First-principles data

crystal, case, method, remark, result
pristine Ru(0001), "pentakis(dimethylamido)tantalum adsorbed on a full inhibitor layer of acetic acid (bound by AcOH → C2H3O2* + ½ H2; 7.6 per nm²), 1.57 nm² cell, gas at 10 Pa", transition-state theory on optB88-vdW//r2SCAN+rVV10, not checked against measurements; with estimated vibrations, "log10 of the equilibrium fractional coverage of the molecular (non-dissociated) precursor state at 250 °C, ignoring its reactions -8.6"
"TiN(111), with a full layer of NH in the places of the next N", "butanethiol adsorbed, 0.93 nm² cell, gas at 10 Pa", transition-state theory on optB88-vdW//r2SCAN+rVV10, not checked against measurements, "log10 of the equilibrium fractional coverage of the molecular (non-dissociated) precursor state at 250 °C, ignoring its reactions -7.2"
amorphous SiO2 with 4.1 OH per nm², "butanal adsorbed, 1.45 nm² cell, gas at 10 Pa", transition-state theory on optB88-vdW//r2SCAN+rVV10, not checked against measurements; one patch of a glass that a learned potential made; the slab has a lower form, "log10 of the equilibrium fractional coverage of the molecular (non-dissociated) precursor state at 250 °C, ignoring its reactions -1.5"
amorphous Si3N4 with 4.3×10¹⁴ cm⁻² NH2 and 4.3×10¹⁴ cm⁻² NH, "bis(cyclopentadienyl)ruthenium adsorbed on a full inhibitor layer of acetylacetone (enol) (bound by Hacac + NH2* → C5H7O2* + NH3; 3.4 per nm²), less one molecule per cell,, 1.16 nm² cell, gas at 10 Pa", transition-state theory on r2SCAN+rVV10, not checked against measurements; one patch of a glass that a learned potential made; the slab has a lower form; with estimated vibrations, "log10 of the equilibrium fractional coverage of the molecular (non-dissociated) precursor state at 250 °C, ignoring its reactions -6.1"
pristine W(110), "pentakis(dimethylamido)tantalum adsorbed on a full inhibitor layer of acetylacetone (enol) (bound by Hacac → C5H7O2* + ½ H2; 2.7 per nm²), less one molecule per cell,, 1.48 nm² cell, gas at 10 Pa", transition-state theory on r2SCAN+rVV10, not checked against measurements; with estimated vibrations, "log10 of the equilibrium fractional coverage of the molecular (non-dissociated) precursor state at 250 °C, ignoring its reactions -6.0"
pristine Mo(110), "MoO2Cl2 adsorbed on a full inhibitor layer of (dimethylamino)trimethylsilane (bound by SiMe3(NMe2) → SiC5H14N* + ½ H2; 2.0 per nm²), less one molecule per cell,, 1.54 nm² cell, gas at 10 Pa", transition-state theory on r2SCAN+rVV10, not checked against measurements; with estimated vibrations, "log10 of the equilibrium fractional coverage of the molecular (non-dissociated) precursor state at 400 °C, ignoring its reactions 0.0"
amorphous Al2O3 film surface with an areal OH density of 7.2/nm², "2,2,6,6-tetramethyl-3,5-heptanedione (enol) adsorbed, 2.22 nm² cell, gas at 10 Pa", transition-state theory on rev-vdW-DF2//r2SCAN+rVV10, not checked against measurements; one patch of a glass that a learned potential made; the slab has a lower form, "log10 of the equilibrium fractional coverage of the molecular (non-dissociated) precursor state at 250 °C, ignoring its reactions -3.6"
amorphous HfO2 film surface with an areal OH density of 6.7/nm², "tricarbonyl(trimethylenemethane)ruthenium adsorbed on a full inhibitor layer of trimethoxy(propyl)silane (bound by Si(nPr)(OMe)3 + H* → SiC5H13O2* + CH4O; 2.5 per nm²), less one molecule per cell,, 1.19 nm² cell, gas at 10 Pa", transition-state theory on rev-vdW-DF2//r2SCAN+rVV10, not checked against measurements; one patch of a glass that a learned potential made; with estimated vibrations, "log10 of the equilibrium fractional coverage of the molecular (non-dissociated) precursor state at 250 °C, ignoring its reactions -8.6"
pristine Cu(111), "tricarbonyl(2,3-dimethylbutadiene)ruthenium adsorbed on a full inhibitor layer of 3-hexyne (bound by hexyne → C6H9* + ½ H2; 2.7 per nm²), less one molecule per cell,, 1.48 nm² cell, gas at 10 Pa", transition-state theory on r2SCAN+rVV10, not checked against measurements; with estimated vibrations, "log10 of the equilibrium fractional coverage of the molecular (non-dissociated) precursor state at 250 °C, ignoring its reactions -6.9"